Calculated properties

triclinic Hf10SnO21 (P-1) by r²SCAN -> volumetric mass density 9.62 g/cc, cohesive energy (E_coh) 7.55 eV atom⁻¹
trigonal Ca3O (P-3m1), no spin by r²SCAN -> volumetric mass density 2.17 g/cc, cohesive energy (E_coh) 3.74 eV atom⁻¹, DOS at the Fermi level 0.609 per eV per atom
rhombohedral Ti3W4C7 (R-3m) by r²SCAN -> volumetric mass density 11.22 g/cc, E_hull (compound itself excluded from the hull) -4 meV/atom, cohesive energy (E_coh) 7.64 eV atom⁻¹, DOS at the Fermi level 0.09 per eV per atom
tetragonal CH4 (I-42m) by r2SCAN+rVV10 -> volumetric mass density 0.62 g/cc, cohesive energy (E_coh) 3.67 eV atom⁻¹
monoclinic RuTaO4 (C2/m), no spin by r²SCAN -> volumetric mass density 8.58 g/cc, cohesive energy (E_coh) 6.39 eV atom⁻¹, DOS at the Fermi level 0.534 per eV per atom
SrCa(CO3)2 (R-3) by r²SCAN -> volumetric mass density 3.10 g/cc, E_hull (compound itself excluded from the hull) 22 meV/atom, cohesive energy (E_coh) 6.02 eV atom⁻¹
tetragonal CuCd2AlTe4 (I-4) by r2SCAN+rVV10 -> volumetric mass density 5.61 g/cc, E_hull (compound itself excluded from the hull) 3 meV/atom, cohesive energy (E_coh) 3.02 eV atom⁻¹
orthorhombic AgCuSb2S4 (Pmc2_1) by r2SCAN+D4 -> volumetric mass density 5.16 g/cc, E_hull (compound itself excluded from the hull) 12 meV/atom
Ag8CrV7F48 (C2/m) by r²SCAN -> volumetric mass density 3.94 g/cc, E_hull (compound itself excluded from the hull) 11 meV/atom, cohesive energy (E_coh) 4.09 eV atom⁻¹, DOS at the Fermi level 0.00 per eV per atom
Tl3BaCdTa3O14 (R-3m) by GGA-PBEsol -> volumetric mass density 9.13 g/cc, E_hull (compound itself excluded from the hull) 36 meV/atom
trigonal BaLu2Hf4S12 (P-3) by r2SCAN+rVV10 -> volumetric mass density 5.44 g/cc, E_hull (compound itself excluded from the hull) 26 meV/atom, cohesive energy (E_coh) 5.97 eV atom⁻¹
trigonal WSeS (P-3m1) by r2SCAN+rVV10 -> volumetric mass density 8.43 g/cc, cohesive energy (E_coh) 5.48 eV atom⁻¹
tetragonal Ag2BeSnTe4 (I-42m) by r2SCAN+rVV10 -> volumetric mass density 5.95 g/cc, E_hull (compound itself excluded from the hull) 59 meV/atom, cohesive energy (E_coh) 3.14 eV atom⁻¹
trigonal Sc3Hf3Hg2PbB8N (P3m1) by r²SCAN -> volumetric mass density 9.68 g/cc, cohesive energy (E_coh) 5.87 eV atom⁻¹, DOS at the Fermi level 0.21 per eV per atom
orthorhombic MgAlGe (Pnma) by r²SCAN -> volumetric mass density 3.74 g/cc, E_hull (compound itself excluded from the hull) 111 meV/atom, cohesive energy (E_coh) 3.14 eV atom⁻¹, DOS at the Fermi level 0.24 per eV per atom
tetragonal KLaCo4Ge2As2 (P4/mmm) by r²SCAN -> volumetric mass density 6.22 g/cc, E_hull (compound itself excluded from the hull) 98 meV/atom, cohesive energy (E_coh) 4.15 eV atom⁻¹, DOS at the Fermi level 0.44 per eV per atom
triclinic RbKSi4O9 (P-1) by r²SCAN -> volumetric mass density 2.37 g/cc, E_hull (compound itself excluded from the hull) 22 meV/atom, cohesive energy (E_coh) 5.87 eV atom⁻¹
Dy2W3O12 (R-3c) by r²SCAN -> volumetric mass density 4.76 g/cc, E_hull (compound itself excluded from the hull) 25 meV/atom [experiment: Dy2W3O12 (C2/c): density 7690 kg/m³]
monoclinic Gd12Al12O35 (Pm) by r²SCAN -> volumetric mass density 7.41 g/cc, E_hull (compound itself excluded from the hull) 25 meV/atom, cohesive energy (E_coh) 6.76 eV atom⁻¹
tetragonal CeCo2P2 (P4/nmm) by r²SCAN -> volumetric mass density 7.48 g/cc, E_hull (compound itself excluded from the hull) -43 meV/atom, cohesive energy (E_coh) 5.07 eV atom⁻¹, DOS at the Fermi level 0.39 per eV per atom
CsY2CuTeSe3 (Cmcm) by r2SCAN+rVV10 -> volumetric mass density 5.42 g/cc, E_hull (compound itself excluded from the hull) 8 meV/atom, cohesive energy (E_coh) 4.71 eV atom⁻¹
CoThO3 (Pnma) by r2SCAN+U -> volumetric mass density 9.06 g/cc, E_hull (compound itself excluded from the hull) 99 meV/atom
tetragonal HgIn2Se4 (I-42m) by r2SCAN+rVV10 -> volumetric mass density 6.26 g/cc, E_hull (compound itself excluded from the hull) -23 meV/atom, cohesive energy (E_coh) 2.98 eV atom⁻¹ [experiment: HgIn2Se4 (defect chalcopyrite, I-4): density 6.3 g/cm³]
Y11PaTa3MoO28 (P2) by r²SCAN -> volumetric mass density 6.55 g/cc, E_hull (compound itself excluded from the hull) 32 meV/atom, cohesive energy (E_coh) 7.29 eV atom⁻¹